Simulation summary

1. CdHg5S2Se4 (space group P1): r²SCAN mean atomic volume 28.3 Å3/atom
2. Ge3 Se2 Sn1 Te2 (space group #99), +1.6% uniaxial strain along [110]: GGA-PBEsol mean atomic volume 25.6 Å3/atom